[optB88-vdW] potassium iodide (KI), slab cut parallel to the (001) plane, ~11 Å thick, outermost K replaced by Cs: ionization potential = 4.80 eV